{"formula": "BaMgBiTaO6", "sg": "F-43m", "xc": "HSE06 hybrid DFT", "E_f [eV per atom]": -2.44}
{"formula": "SnGe4", "sg": "R-3m", "xc": "DFT (PBEsol)", "E_f [eV per atom]": 0.06}
{"formula": "ZnPb3S3Se", "sg": "Pmmm", "xc": "r2SCAN meta-GGA", "E_f [eV per atom]": -0.56}
{"formula": "SrAgAs", "sg": "P-6m2", "xc": "rSCAN", "remark": "doubtful: it includes the strain energy of another functional's geometry", "E_f [eV per atom]": -0.85}
{"formula": "Ba2MgN2", "sg": "I4/mmm", "xc": "PET-OMAD-S (machine-learned potential)", "E_f [eV per atom]": -0.43}
{"formula": "C3H9Br2IS", "sg": "C2/c", "xc": "AM05", "remark": "doubtful: it includes the strain energy of another functional's geometry", "E_f [eV per atom]": -0.24}
{"formula": "MnFe2In", "sg": "P4/mmm", "xc": "DFT (PBEsol)", "E_f [eV per atom]": 0.22}
{"formula": "LaSc6InN8", "sg": "C2/m", "xc": "DFT-LDA", "remark": "doubtful: it includes the strain energy of another functional's geometry", "E_f [eV per atom]": -1.79}
{"formula": "Rb2TeO4 (rubidium tellurate)", "sg": "I4/mmm", "xc": "DFT (PBEsol)", "E_f [eV per atom]": -1.45}
{"formula": "AuVF6", "sg": "R-3", "xc": "r2SCAN meta-GGA", "E_f [eV per atom]": -2.31}
{"formula": "ZrNiZnSi2", "sg": "I-4m2", "xc": "DFT-LDA", "E_f [eV per atom]": -0.62}
{"formula": "Co5TlF12", "sg": "Cmmm", "xc": "PBE+U", "E_f [eV per atom]": -2.27}
{"formula": "ScFeC2", "sg": "Amm2", "xc": "SOGGA11", "E_f [eV per atom]": -0.47}
{"formula": "Fe5Co2Pt2Ni", "sg": "P4mm", "xc": "DFT (PBEsol)", "E_f [eV per atom]": -0.07}
{"formula": "TiFe2Zn", "sg": "P4/mmm", "xc": "HSE06 hybrid DFT", "remark": "doubtful: it includes the strain energy of another functional's geometry", "E_f [eV per atom]": -0.01}
{"formula": "PbHgZn2Te4", "sg": "P3m1", "xc": "DFT (PBEsol)", "E_f [eV per atom]": -0.22}
{"formula": "Li3InSc8Ni4", "sg": "I4/mmm", "xc": "r2SCAN meta-GGA", "E_f [eV per atom]": -0.30}
{"formula": "CoCr2TiSe6", "sg": "R3", "xc": "PET-OMat-S (machine-learned potential)", "E_f [eV per atom]": -0.57}
{"formula": "MgPd5Cd2", "sg": "I4/mmm", "xc": "DFT (PBEsol)", "E_f [eV per atom]": -0.45}
{"formula": "PbSn2HgTe4", "sg": "Cmmm", "xc": "PET-MAD-S 1.6 (machine-learned potential)", "E_f [eV per atom]": -0.29}
{"formula": "TiPt2SSe5", "sg": "P3m1", "xc": "HSE06 hybrid DFT", "remark": "doubtful: it includes the strain energy of another functional's geometry", "E_f [eV per atom]": -0.73}
{"formula": "Re5In", "sg": "Cmmm", "xc": "DFT (PBEsol)", "E_f [eV per atom]": 0.36}
{"formula": "Nb2Co4Al3", "sg": "P-3m1", "xc": "RPA@PBEsol", "remark": "doubtful: it includes the strain energy of another functional's geometry", "E_f [eV per atom]": -0.27}
{"formula": "TaB (tantalum monoboride)", "sg": "Cmcm", "xc": "HSE06 hybrid DFT", "remark": "doubtful: it includes the strain energy of another functional's geometry", "E_f [eV per atom]": -0.94}